Calculations on alpha-cristobalite SiO2(001) surface (7.1 Å thick layer) with DFT-PBE yield a VBM depth below vacuum of 8.09 eV. When SiO2 (amorphous) is measured, the ionisation energy is 9.4 eV.
With DFT (LDA), we obtain for the (11-20) surface of PbSnSSe (space group R3m) (6.3 Å film) a VBM depth below vacuum of 4.57 eV.
Calculations on a sheet of Hf3ZrS8 (space group P2/m) (1 layer) with rev-vdW-DF2 yield a VBM depth below vacuum of 6.59 eV.
With HSE06@PBE, we obtain for GeSiN2O(010) surface (space group #9) (5.7 Å thick layer) a VBM depth below vacuum of 7.25 eV.
Calculations on an atomically thin sheet of InI (space group #63) (thickness of 2 layers) with PBE0@PBE yield a VBM depth below vacuum of 5.44 eV.
With DFT (LDA), we obtain for an atomically thin sheet of HfSSe (space group #156) (thickness 1 layer) (remark: doubtful) a VBM depth below vacuum of 5.90 eV.
With HSE06@PBE, we obtain for the (010) surface of BaNCSCl (space group P21/m) (7.0 Å film) a VBM depth below vacuum of 6.13 eV.
With PBE+D3(BJ), we obtain for an atomically thin sheet of InS (space group #194) (thickness of 4 layers) a VBM depth below vacuum of 5.92 eV.
With DFT-PBEsol, we obtain for Ge2Sb2Te5(010) surface (space group #8) (6.0 Å thick layer) a VBM depth below vacuum of 4.39 eV.
Calculations on Se_Cl in a sheet of CrOCl (doped with 12.5% selenium) with DFT (LDA) (remark: doubtful) yield a VBM depth below vacuum of 5.54 eV.
Calculations on orthorhombic perovskite MgGeO3(001) surface (9.9 Å thick layer) with DFT (LDA) yield a VBM depth below vacuum of 6.98 eV.
Calculations on HfZrO4(010) surface (space group #11) (7.1 Å thick layer) with DFT (LDA) yield a VBM depth below vacuum of 6.28 eV.